| compound | space group | functional | states at the Fermi level [per eV per atom] |
|---|---|---|---|
| NiPd2Au | R-3m | DFT-r2SCAN | 0.51 |
| PdAg2Au2 | P-1 | DFT-r2SCAN | 0.27 |
| Ti4Sn2CO | P-3m1 | DFT-r2SCAN | 0.60 |
| HfZr2Ni2Pd2As4 | Pm | DFT-r2SCAN | 0.11 |
| Zr6Ti4Al3Sb3 | P-62m | DFT-r2SCAN | 0.52 |
| VW3Mo4 | Pmmm | DFT-r2SCAN | 0.47 |
| Hf5Co6Zn | Immm | DFT-r2SCAN | 0.32 |
| VCu2Au3 | P4/mmm | DFT-r2SCAN | 0.36 |